Calculations on one impact of a neutral 25 eV Kr atom on single-layer WSe2 nanosheet (incident along the normal, on a line that passes 0.51 Å from Se at the top and 1.48 Å from W 1.7 Å below the top, slab at 0 K, at the moment of the greatest force on the projectile) with r²SCAN molecular dynamics (remark: one trajectory, not a mean) yield an instantaneous force on the projectile of 31.7 eV/Å, a separation between the projectile and its nearest Se neighbour of 1.80 angstrom, a depth of the projectile relative to the highest host atom (positive below, negative above) of -1.40 angstrom and a projectile KE of 6.17 eV.
Calculations on one impact of a neutral 50 eV Ar atom on Mo(110)-(2×1)-O, 0.5 ML O in threefold hollow sites (incident at 75° from the normal, on a line that passes 1.74 Å from O 1.1 Å above the top and 1.92 Å from O 1.1 Å above the top, slab at 0 K, at the moment of the greatest force on the projectile) with r²SCAN molecular dynamics (remark: one trajectory, not a mean) yield an instantaneous force on the projectile of 18.0 eV/Å, a separation between the projectile and its nearest O neighbour of 1.66 angstrom, a depth of the projectile relative to the highest host atom (positive below, negative above) of -2.41 angstrom and a projectile KE of 38.71 eV.
Calculations on one impact of a neutral 5 eV O atom on rearranged form of amorphous Si3N4 with NH2 and NH (incident along the normal, aimed at a point 0.1 Å from the highest Si atom, on a line that passes 0.60 Å from H 0.7 Å above the top and 0.66 Å from N at the top, slab at 0 K, at the moment of the greatest force on the projectile) with r²SCAN molecular dynamics (remark: one trajectory, not a mean; a learned potential made the glass) yield an instantaneous force on the projectile of 20.1 eV/Å, a separation between the projectile and its nearest H neighbour of 0.78 angstrom and a depth of the projectile relative to the highest host atom (positive below, negative above) of 0.27 angstrom.
With r²SCAN molecular dynamics, we obtain for one impact of a neutral 25 eV Ar atom on clean (100) surface of germanium with buckled dimers in a p(2×2) arrangement (incident along the normal, on a line that passes 1.00 Å from Ge 1.6 Å below the top and 1.57 Å from Ge 3.0 Å below the top, slab at 0 K, at the moment of the greatest force on the projectile) (remark: one trajectory, not a mean) an instantaneous force on the projectile of 27.4 eV/Å, a separation between the projectile and its nearest Ge neighbour of 1.69 angstrom, a depth of the projectile relative to the highest host atom (positive below, negative above) of 0.58 angstrom and a projectile KE of 11.26 eV.
Calculations on one impact of a neutral 25 eV Ar atom on α-quartz SiO2(0001) slab carrying 9.7 geminal silanols per nm², onto which 5.6 HCl per nm² were placed (incident along the normal, aimed at a point 0.1 Å from the highest Si atom, on a line that passes 1.22 Å from Cl 0.6 Å above the top and 0.10 Å from Si 1.1 Å below the top, slab at 0 K, at the moment of the greatest force on the projectile) with r²SCAN molecular dynamics (remark: one trajectory, not a mean) yield an instantaneous force on the projectile of 21.7 eV/Å, a separation between the projectile and its nearest Cl neighbour of 1.87 angstrom and a depth of the projectile relative to the highest host atom (positive below, negative above) of -1.64 angstrom.
Calculations on one impact of a neutral 25 eV Ar atom on Si(100)-(2×1), with one Br on each dimer atom (incident along the normal, aimed at a point 0.1 Å from the middle of the widest gap between the top atoms, on a line that passes 1.90 Å from Si 1.2 Å below the top and 0.15 Å from Si 2.5 Å below the top, slab at 0 K, at the moment of the greatest force on the projectile) with r²SCAN molecular dynamics (remark: one trajectory, not a mean) yield an instantaneous force on the projectile of 25.4 eV/Å, a separation between the projectile and its nearest Si neighbour of 1.62 angstrom and a projectile KE of 4.53 eV.
With r²SCAN molecular dynamics, we obtain for one impact of a neutral 25 eV Ar atom on TiN(111), with a full layer of NH in the places of the next N (incident along the normal, on a line that passes 1.44 Å from H 1.0 Å above the top and 1.54 Å from H 1.0 Å above the top, slab at 0 K, at the moment of the greatest force on the projectile) (remark: one trajectory, not a mean) an instantaneous force on the projectile of 25.9 eV/Å, a separation between the projectile and its nearest Ti neighbour of 1.74 angstrom, a depth of the projectile relative to the highest host atom (positive below, negative above) of -0.33 angstrom and a projectile KE of 3.32 eV.
Calculations on one impact of a neutral 25 eV Ar atom on monolayer of WS2 (incident along the normal, aimed at a point 0.1 Å from the highest W atom, on a line that passes 1.77 Å from S at the top and 1.80 Å from S at the top, slab at 0 K, at the moment of the greatest force on the projectile) with r²SCAN molecular dynamics (remark: one trajectory, not a mean) yield an instantaneous force on the projectile of 25.9 eV/Å, a separation between the projectile and its nearest W neighbour of 1.85 angstrom, a depth of the projectile relative to the highest host atom (positive below, negative above) of -0.22 angstrom and a projectile KE of 0.24 eV.
With r²SCAN molecular dynamics, we obtain for one impact of a neutral 5 eV H atom on GaN(0001) surface with Cl at three-quarter coverage with respect to the top Ga layer (incident along the normal, on a line that passes 1.42 Å from Cl 1.8 Å above the top and 0.16 Å from Ga 0.1 Å below the top, slab at 0 K, at the moment of the greatest force on the projectile) (remark: one trajectory, not a mean) an instantaneous force on the projectile of 19.3 eV/Å.